Computed values

| Formula | Method | Interface energy [J/m²] |
|---|---|---|
| ZrRh3/Si(111) metal-semiconductor junction | r²SCAN | -1.39 |
| IrO2/AlN(10-10) metal-semiconductor junction | r²SCAN | -1.73 |
| NiSi2/Si(110) metal-semiconductor junction, with interfacial Bi | r²SCAN | 1.20 |
| Ho on SiGe(110) | r²SCAN | -1.89 |
| ZrIr2/α-Ga2O3(0001) metal-semiconductor junction | r²SCAN | -0.56 |
| Ni2Si/Si(111) metal-semiconductor junction, with interfacial Pt | r²SCAN | 0.24 |
| ScRu/InGaAs2(110) metal-semiconductor junction | r²SCAN | -0.60 |
| Hf5Si3/Ge(110) metal-semiconductor junction | r²SCAN | 0.26 |